First-principles data

| Compound | Space group | Case | Functional | Remark | Result |
|---|---|---|---|---|---|
| α-Al$_2$O$_3$ | R$\bar{3}$c | complex formed by a Si-for-Al substitution and a Zn-for-Al substitution (SiAl–ZnAl), in its lowest form at each charge | DD-r2SCAN | not checked against measurements | lowest principal value of the elastic dipole (positive if it expands the crystal) (charge 0) 2.7 eV; middle principal value of the elastic dipole (positive if it expands the crystal) (charge 0) 3.3 eV; highest principal value of the elastic dipole (positive if it expands the crystal) (charge 0) 3.3 eV |
| beta-Si$_3$N$_4$ | - | complex formed by a Hf-for-Si substitution and a vacant N site (HfSi–VN), in its lowest form at each charge | hybrid DFT (HSE06) | not checked against measurements | lowest principal value of the elastic dipole (positive if it expands the crystal) (charge -1, Fermi level at the valence band top) 10.0 eV; middle principal value of the elastic dipole (positive if it expands the crystal) (charge -1, Fermi level at the valence band top) 13.0 eV; highest principal value of the elastic dipole (positive if it expands the crystal) (charge -1, Fermi level at the valence band top) 18.4 eV |
| rutile SnO$_2$ | P4$_2$/mnm | complex formed by a Ga-for-Sn substitution and a Sb-for-Sn substitution (GaSn–SbSn), in its lowest form at each charge | DD-r2SCAN | not checked against measurements | lowest principal value of the elastic dipole (positive if it expands the crystal) (charge 0) -13.8 eV; middle principal value of the elastic dipole (positive if it expands the crystal) (charge 0) -11.5 eV; highest principal value of the elastic dipole (positive if it expands the crystal) (charge 0) -7.7 eV |
| α-quartz SiO2 | P3221 | C on O's site next to Hf on Si's site, in its lowest form at each charge | hybrid DFT (HSE06) | depends on the cell's size; the supercell may bias an open shell's anisotropy; not checked against measurements | lowest principal value of the elastic dipole (positive if it expands the crystal) (charge +1, Fermi level at the valence band top) -16.1 eV; middle principal value of the elastic dipole (positive if it expands the crystal) (charge +1, Fermi level at the valence band top) 3.9 eV; highest principal value of the elastic dipole (positive if it expands the crystal) (charge +1, Fermi level at the valence band top) 16.9 eV |
| Al1 N1 | - | complex formed by a Li-for-Al substitution and a S-for-N substitution (LiAl–SN), in its lowest form at each charge | DD-r2SCAN | not checked against measurements | lowest principal value of the elastic dipole (positive if it expands the crystal) (charge 0) 13.4 eV; middle principal value of the elastic dipole (positive if it expands the crystal) (charge 0) 20.4 eV; highest principal value of the elastic dipole (positive if it expands the crystal) (charge 0) 20.4 eV |
| Ga1 N1 | - | complex formed by a B-for-Ga substitution and a vacant Ga site (BGa–VGa), in its lowest form at each charge | hybrid DFT (HSE06) | not checked against measurements | lowest principal value of the elastic dipole (positive if it expands the crystal) (charge -2, Fermi level at the valence band top) -15.0 eV; middle principal value of the elastic dipole (positive if it expands the crystal) (charge -2, Fermi level at the valence band top) -10.1 eV; highest principal value of the elastic dipole (positive if it expands the crystal) (charge -2, Fermi level at the valence band top) -9.7 eV |
| diamond-cubic Ge | Fd-3m | N on Ge's site next to Sn on Ge's site, in its lowest form at each charge | DFT (r2SCAN) | - | lowest principal value of the elastic dipole (positive if it expands the crystal) (charge 0) -5.5 eV; middle principal value of the elastic dipole (positive if it expands the crystal) (charge 0) -4.9 eV; highest principal value of the elastic dipole (positive if it expands the crystal) (charge 0) -4.9 eV |
| monoclinic HfO2 | P21/c | Ti on Hf's site next to a vacancy of O, in its lowest form at each charge | hybrid DFT (HSE06) | the supercell may bias an open shell's anisotropy; not checked against measurements | lowest principal value of the elastic dipole (positive if it expands the crystal) (charge 0) -7.7 eV; middle principal value of the elastic dipole (positive if it expands the crystal) (charge 0) -4.5 eV; highest principal value of the elastic dipole (positive if it expands the crystal) (charge 0) -2.8 eV |
| BN | F-43m | C on B's site next to Mg on B's site, in its lowest form at each charge | hybrid DFT (HSE06) | not checked against measurements | lowest principal value of the elastic dipole (positive if it expands the crystal) (charge 0) 19.2 eV; middle principal value of the elastic dipole (positive if it expands the crystal) (charge 0) 20.6 eV; highest principal value of the elastic dipole (positive if it expands the crystal) (charge 0) 24.2 eV |
| diamond cubic Si | Fd-3m | Au on Si's site next to Se on Si's site, in its lowest form at each charge | hybrid DFT (HSE06) | the spin is unsure | lowest principal value of the elastic dipole (positive if it expands the crystal) (charge +1, Fermi level at the valence band top) 3.0 eV; middle principal value of the elastic dipole (positive if it expands the crystal) (charge +1, Fermi level at the valence band top) 3.0 eV; highest principal value of the elastic dipole (positive if it expands the crystal) (charge +1, Fermi level at the valence band top) 10.5 eV |
| β-Ga$_2$O$_3$ | C2/m | complex formed by a S-for-O substitution and an O self-interstitial (S$_{O}$–O$_{i}$), in its lowest form at each charge | hybrid DFT (HSE06) | the pair may not be bound; not checked against measurements | lowest principal value of the elastic dipole (positive if it expands the crystal) (charge -2, Fermi level at the valence band top) 31.4 eV; middle principal value of the elastic dipole (positive if it expands the crystal) (charge -2, Fermi level at the valence band top) 36.3 eV; highest principal value of the elastic dipole (positive if it expands the crystal) (charge -2, Fermi level at the valence band top) 40.5 eV |
| β-SiC | - | complex formed by a C antisite on the Si site and a vacant Si site (CSi–VSi), in its lowest form at each charge | DD-r2SCAN | the spin is unsure; not checked against measurements | lowest principal value of the elastic dipole (positive if it expands the crystal) (charge 0) -14.3 eV; middle principal value of the elastic dipole (positive if it expands the crystal) (charge 0) -9.5 eV; highest principal value of the elastic dipole (positive if it expands the crystal) (charge 0) -4.4 eV |
| C | Fd-3m | Pd on C's site, in its lowest form at each charge | hybrid DFT (HSE06) | - | lowest principal value of the elastic dipole (positive if it expands the crystal) (charge +1, Fermi level at the valence band top) 30.2 eV; middle principal value of the elastic dipole (positive if it expands the crystal) (charge +1, Fermi level at the valence band top) 30.2 eV; highest principal value of the elastic dipole (positive if it expands the crystal) (charge +1, Fermi level at the valence band top) 44.9 eV |
| zinc-blende GaP | F-43m | Tc on Ga's site, in its lowest form at each charge | DFT (r2SCAN) | not checked against measurements | lowest principal value of the elastic dipole (positive if it expands the crystal) (charge -1, Fermi level at the valence band top) -2.8 eV; middle principal value of the elastic dipole (positive if it expands the crystal) (charge -1, Fermi level at the valence band top) -2.8 eV; highest principal value of the elastic dipole (positive if it expands the crystal) (charge -1, Fermi level at the valence band top) 1.7 eV |
| Hf1 O4 Zr1 | Pc | complex formed by a C-for-O substitution and a C-for-O substitution (CO–CO), an ordered alloy, in its lowest form at each charge | DFT (r2SCAN) | not checked against measurements | lowest principal value of the elastic dipole (positive if it expands the crystal) (charge 0) -4.6 eV; middle principal value of the elastic dipole (positive if it expands the crystal) (charge 0) 11.9 eV; highest principal value of the elastic dipole (positive if it expands the crystal) (charge 0) 23.0 eV |
| cubic Sc2O3 | Ia-3 | N on O's site next to Zr on Sc's site, in its lowest form at each charge | DD-r2SCAN | not checked against measurements | lowest principal value of the elastic dipole (positive if it expands the crystal) (charge -2, Fermi level at the valence band top) 8.2 eV; middle principal value of the elastic dipole (positive if it expands the crystal) (charge -2, Fermi level at the valence band top) 11.6 eV; highest principal value of the elastic dipole (positive if it expands the crystal) (charge -2, Fermi level at the valence band top) 15.1 eV |